compound; symmetry; theory; remark; formation energy per atom [eV/atom]
Al6N2P3As; P3m1, No. 156; PET-MAD-S 1.6 (machine-learned potential); -; -0.68
TaNbWCu; P4mm, No. 99; r²SCAN+SOC; -; 0.06
GaAl2P3; Immm, No. 71; HSE06 hybrid DFT; -; -0.24
PtAg5; P4/mmm, No. 123; r2SCAN meta-GGA; -; -0.01
ScAgGa; Imm2; r2SCAN meta-GGA; -; -0.49
Ba2CdAs2; Cmc21, No. 36; MACE-MPA-0 (machine-learned potential); -; -0.93
CaLuGaSi; Amm2; PET-MAD-S 1.6 (machine-learned potential); -; -0.64
Hf3Si4C7; R3m; DFT (PBEsol); -; -0.07
dimanganese nitride (Mn2N); Pnnm, No. 58; r2SCAN meta-GGA; -; -0.35
Lu4Te3SeS3; C2, No. 5; r2SCAN meta-GGA; -; -1.84
Mg2Ir2P; P4/mbm; r²SCAN+SOC; -; -0.46
Ir4BiSb3P4; P1, No. 1; DFT (PBEsol); -; -0.55
SrNbO3; Imma, No. 74; MACE-MPA-0 (machine-learned potential); -; -2.92
HfFe5; Cmmm, No. 65; r2SCAN meta-GGA; -; 0.02
ZrPtS3Te; P3m1; optB88-vdW; -; -1.04
Rb4PI; R-3m, No. 166; LAK; doubtful: it includes the strain energy of another functional's geometry; -0.79
AuGaSe2O8; C2/m, No. 12; r2SCAN meta-GGA; -; -0.78
Cs2NaAlF6; Fm-3m, No. 225; PET-MAD-S 1.6 (machine-learned potential); -; -3.45
SrPt3Zn2; P6/mmm; PBEsol+SOC; doubtful: it includes the strain energy of another functional's geometry; -0.68
NiPtH6; R-3, No. 148; BLYP; -; 0.06
CrSe2; Pa-3; DFT (PBEsol); -; -0.39
W2TiSi2C5; R3m; optB86b-vdW; doubtful: it includes the strain energy of another functional's geometry; 0.19
Pd5Al; C2/m; optB86b-vdW; doubtful: it includes the strain energy of another functional's geometry; -0.43
MgFe2O3; C2/m; HSE06 hybrid DFT; "not the ground state; doubtful"; -1.94